Simulation summary

When [Co(C2H6O7P2)(H2O)4]⁺(aq) (octahedral, singlet, ligand bound by 2 phosphoryl O, protonated at alcohol O and phosphoryl O ×2; ligand, in any protonation state: 1-hydroxyethane-1,1-diphosphonate) is calculated with B3LYP-D4/C-PCM with no outer waters, the highest harmonic wavenumber is 3775 cm-1. When SiMe3(OMe) adsorbed on Si(100)-(2×1), with one Cl on each dimer atom (molecularly adsorbed at 0.85 per nm²) is calculated with rev-vdW-DF2//r2SCAN+rVV10 (remark: not checked against measurements), the adsorption energy (negative if bound) is -0.33 eV. When ZrO2:(Gd,Ta) in the polar Pca2₁ phase, on 12.5% and 12.5% of cation sites respectively (zero pressure, single Zr24Gd4Ta4O64 SQS realization, uniform (no nucleation or domain walls) switching via Pbcm with through-plane O displacement past the cations) is calculated with DFT (LDA) (remark: not checked against measurements), the switching barrier is 119.0 meV per formula unit, the energy of the reversed state relative to the start, with the dopants left in place is 0.4 meV per formula unit and the spontaneous polarization (half the charge switched along c) is 66.3 μC/cm². We ran r2SCAN-D4//ωB97X-D3(BJ) on neutral loss of GeH3 on electron ionization of gaseous Ge(GeH3)Cl3 (products: GeCl3⁺ + GeH3 + 2 e⁻) (remark: not checked against measurements) and found that its thermochemical threshold energy at 0 K is 11.30 eV. We ran LAK on Rh6Ti2B (#225) (r²SCAN geometry) and found that its product ρλ of resistivity and mean free path (constant mean free path) is 11.0 ×10⁻¹⁶ Ω m². When Ca-doped wurtzite GaN with 6.25% cation substitution and compensating N vacancies on 2.08% of N sites (fully relaxed, one Ga45Ca3N47 SQS, uniform switching through the layered hexagonal (P6_3/mmc) structure) is calculated with DFT-r2SCAN (remark: the same calculation in r2SCAN+rVV10 missed its lab check; real films switch at far lower fields), the intrinsic coercive field from the path's steepest slope (forward) is 40.7 MV/cm and the intrinsic coercive field from the path's steepest slope (backward) is 41.0 MV/cm. When the reaction Zn (adatom) + Ga (top layer) → Zn (top layer) + Ga (adatom) (an adatom's exchange into the top layer) on adsorbate-free GaAs(110) (A = 1.35 nm² per surface cell) is calculated with transition-state theory on ωB97M-V//r2SCAN+rVV10 (remark: not checked against measurements), the log10 of the rate constant of crossing the barrier in s⁻¹ (400 °C) is 4.4, the log10 of the rate constant of crossing the barrier in s⁻¹ (550 °C) is 6.0 and the log10 of the rate constant of crossing the barrier in s⁻¹ (700 °C) is 7.0. We ran r2SCAN+rVV10//rev-vdW-DF2 on the reaction H2* + Cl* → HCl* + H* on Ni/Si-terminated NiSi(111) (remark: not checked against measurements) and found that its reaction energy (each species adsorbed separately) is 0.73 eV. We ran rev-vdW-DF2 on Al(CH3)I2* → Al(CH3)I* + I* on the Al-terminated Al3Ta(110) surface (remark: this method puts whole depositions too far uphill) and found that its reaction energy (each species adsorbed separately) is 0.26 eV. We ran DFT-r2SCAN on an O atom (bonded to 1 In, 2 Ga and 1 Zn; 3.47 Å from the defect) at interstitial H (charge -1; as a hydroxyl; nearest metals Ga at 2.5 Å, Ga at 2.5 Å, Zn at 2.6 Å, Zn at 3.0 Å and In at 3.3 Å) in glassy InGaZnO4 (remark: such values missed their lab check; a learned potential made the glass; it may ionize in a larger cell; metals trap two of the electrons, and in HSE06 such forms are almost never as stable as charge +1; includes a lasting rearrangement of the glass) and found that its quadrupole coupling C_Q of ¹⁷O is 2.88 MHz and its field-gradient asymmetry η is 0.56. When a Zn atom (bonded to 4 O; 2.65 Å from the defect) at interstitial H (charge -1; as a hydroxyl; nearest metals Zn at 2.5 Å, Ga at 2.6 Å, Zn at 2.6 Å, Zn at 2.6 Å and In at 2.7 Å) in non-crystalline In–Ga–Zn oxide with [In]:[Ga]:[Zn] = 3:1:2 is calculated with LAK on r2SCAN geometries (remark: such values missed their lab check; a learned potential made the glass; it may ionize in a larger cell; metals trap two of the electrons, and in HSE06 such forms are almost never as stable as charge +1; includes a lasting rearrangement of the glass), the quadrupole coupling C_Q of ⁶⁷Zn is 14.6 MHz. When C replacing Al (C_Al) in sapphire (Al2O3) (charge +3, spin 1, about C1 symmetry, nucleus: Al with 6 O at 1.83 to 1.99 Å, 1.88 Å from the atom with the most spin) is calculated with DD-PBE0 on HSE06 geometries (remark: the isotropic part lacks core polarization), the isotropic ²⁷Al hyperfine coupling a is -12.9 MHz and the axial ²⁷Al hyperfine coupling b (A∥ = a + 2b) is 0.66 MHz. When the reaction SiH2I2* → SiH2I* + I* on Si-terminated PtSi(011) (axes b < a < c) precovered with 6.3 Cl per nm² (1.58 nm² cell) is calculated with harmonic transition-state theory on RPBE//rev-vdW-DF2 (remark: the surface itself rearranges; the barrier may be too high, as the path starts above the reactants' lowest state; the layer rearranges into a higher form than its reference, and a lower one may exist), the log10 of the backward rate constant in s⁻¹ (300 °C, per site at unit coverages) is 3.5. When adsorbed TaCl5 on bare Co(0001) (molecularly adsorbed at 1.19 per nm²) is calculated with r2SCAN+rVV10, the net Bader charge on the adsorbate is -0.85 e, the work function change on adsorption is 0.39 eV and the magnitude of the adsorbate's Hirshfeld spin moment is 0.65 μB. When C randomly substituted for Si in NiSi2 (#225) (mean over directions with stationary atoms, defect-to-lattice-site ratio 12.1:100, or 18% of the silicon positions) is calculated with PBEsol + Kubo-Greenwood (remark: not checked against measurements; the lattice partly rebuilt itself on relaxing; a cell changed shape, which a film might not allow; not fully relaxed), the residual resistivity is 183 μΩ cm and the residual resistivity per defect concentration is 15 μΩ cm per % of sites. We ran scalar-relativistic LDA on a pair of neutral Ne and Al atoms in vacuum (lowest electronic state found, relative to the separated-atom limit) (remark: not checked against measurements) and found that its interaction energy (0.9 Å apart) is 50.68 eV, its interaction energy (1 Å apart) is 29.97 eV, its interaction energy (1.1 Å apart) is 18.00 eV, its interaction energy (1.2 Å apart) is 11.04 eV, its interaction energy (1.3 Å apart) is 6.943 eV and its interaction energy (1.4 Å apart) is 4.490 eV.